Simulation summary

At the r2SCAN+rVV10 level, Cu(110) on a Cu2CdGeTe4(110) substrate shows a shortest distance across of 2.43 Å and an interface dipole of -0.326 eV.
According to r2SCAN+rVV10, Al(100) on a CuAlTe2(001) substrate, coincidence cell 3 (remark: this method failed a lab check: work of separation) has a work of separation of 0.971 J/m².
According to r2SCAN+rVV10 with HSE06 band edges, GeS(001) with an Au(110) overlayer, coincidence cell 3 (remark: this method failed a lab check: a barrier's change between two metals on one substrate) has an electron barrier of 1.22 eV and a hole barrier of 0.469 eV.
At the r2SCAN+rVV10 level, Pm-3m SrHg(100) on Fm-3m Cu(100) shows a work of separation of 2.10 J/m², a shortest distance across of 2.50 Å and a contact potential of -0.707 eV.